First-principles data

Al₆W₂Mo (space group C222), at 6 GPa by WC -> density of states within about 0.2 eV of the Fermi level 0.691 states/eV per atom
CoPt₂Mn (space group I4/mmm) by DFT-LDA (remark: not the ground state) -> density of states within about 0.2 eV of the Fermi level 1.331 states/eV per atom, mean Fermi velocity 2.436 10⁵ m/s, spin polarisation near the Fermi level 19.56 %, largest spin moment on one atom 2.827 μB
AuAg4CuSn4 (space group Pm), +0.5% biaxial strain in the (100) plane by r2SCAN meta-GGA -> density of states within about 0.2 eV of the Fermi level 0.296 states/eV per atom
Co₆CrV (space group P6̄m2) by r2SCAN meta-GGA -> density of states within about 0.2 eV of the Fermi level 0.924 states/eV per atom, shear modulus (Hill average) 153.4 GPa, Young's modulus (Hill average) 390.5 GPa, elastic constant C11 510.7 GPa, elastic constant C12 183.8 GPa, elastic constant C13 156.4 GPa
PrMnTiSn2 (space group I-4m2) by mBEEF (remark: doubtful) -> density of states within about 0.2 eV of the Fermi level 0.958 states/eV per atom, spin polarisation near the Fermi level 10.24 %, largest spin moment on one atom 3.643 μB
MnGeSe₃ (space group Cmcm) by r2SCAN meta-GGA -> density of states within about 0.2 eV of the Fermi level 0.502 states/eV per atom, spin polarisation near the Fermi level 43.41 %, largest spin moment on one atom 3.652 μB
PbZn₃Te₄ (space group Pm3̄m) by vdW-DF2 -> density of states within about 0.2 eV of the Fermi level 0.419 states/eV per atom
LaCo (space group P63/mmc), -1% biaxial strain in the (0001) plane by PBEsol+SOC -> density of states within about 0.2 eV of the Fermi level 0.736 states/eV per atom, largest spin moment on one atom 0.658 μB, largest orbital moment on one atom, in size 0.026 μB
Mo2CrNbN4 (space group P-3m1) by BLYP -> density of states within about 0.2 eV of the Fermi level 0.494 states/eV per atom
AgMn₂Hf₃ (space group P4/mmm) by SG4 -> density of states within about 0.2 eV of the Fermi level 0.815 states/eV per atom
EuCo4P3 (space group P4/mmm) by PBEsol+U -> density of states within about 0.2 eV of the Fermi level 0.489 states/eV per atom, spin polarisation near the Fermi level 8.65 %, largest spin moment on one atom 6.673 μB
Bi₃InAg₂ (space group Amm2), +1.5% biaxial strain in the (001) plane, other dimensions held by r2SCAN meta-GGA -> density of states within about 0.2 eV of the Fermi level 0.404 states/eV per atom
V₂La₂C₃ (space group C2/m), on the lattice of La2Cr2C3 by SCAN -> density of states within about 0.2 eV of the Fermi level 0.510 states/eV per atom
Ga3BN3P (space group Cm), at 9 GPa by BEEF-vdW -> density of states within about 0.2 eV of the Fermi level 0.031 states/eV per atom
trigonal BaSi₂, +1.5% biaxial strain in the (11-20) plane, other dimensions held by WC -> density of states within about 0.2 eV of the Fermi level 0.260 states/eV per atom, mean Fermi velocity 5.866 10⁵ m/s
Ir₆VTa (space group P6̄m2) by r2SCAN meta-GGA -> density of states within about 0.2 eV of the Fermi level 0.341 states/eV per atom
Ru₃Ta₂ (space group C2/m) by DFT (PBEsol) -> density of states within about 0.2 eV of the Fermi level 0.957 states/eV per atom
Au₅W (space group P6̄2m), +1.2% biaxial strain in the (0001) plane by r2SCAN meta-GGA -> density of states within about 0.2 eV of the Fermi level 0.543 states/eV per atom, energy relative to the unstrained cell 3.940 meV/atom, mean in-plane stress, positive in tension 3.110 GPa
Ir2Co7Ni (space group P3m1) by DFT (PBEsol) -> density of states within about 0.2 eV of the Fermi level 1.097 states/eV per atom, spin polarisation near the Fermi level -20.23 %, largest spin moment on one atom 1.687 μB
ε-InAu₃, +1.5% shear strain between [010] and [100] by DFT-LDA -> density of states within about 0.2 eV of the Fermi level 0.306 states/eV per atom
Ni₂YP₂ (space group Fddd) by HSE06 hybrid DFT -> density of states within about 0.2 eV of the Fermi level 0.258 states/eV per atom
Mn4GaAlN2 (space group P-6m2) by DFT (PBEsol) -> density of states within about 0.2 eV of the Fermi level 0.649 states/eV per atom, spin polarisation near the Fermi level -33.71 %, largest spin moment on one atom 1.601 μB
TaRh5 (space group Cmmm), +1% biaxial strain in the (010) plane by HSE06 hybrid DFT -> density of states within about 0.2 eV of the Fermi level 0.494 states/eV per atom, energy relative to the unstrained cell 3.926 meV/atom, mean in-plane stress, positive in tension 4.381 GPa
Tl₃RuY₃Ge₂ (space group P6̄2m) by optB86b-vdW -> density of states within about 0.2 eV of the Fermi level 0.381 states/eV per atom